We ran rev-vdW-DF2 on solid Ti(C13H19)2 (C13H19 has SMILES C=C(C)[CH-]C1=CCC2CC1C2(C)C) (molecular crystal, space group P212121, 8 formula units per primitive cell) and found that its density ρ is 1.223 g/cc, its shortest unit-cell edge is 12.084 angstrom, its second largest of the lattice parameters a, b and c is 14.943 angstrom and its largest of the lattice parameters a, b and c is 23.978 angstrom.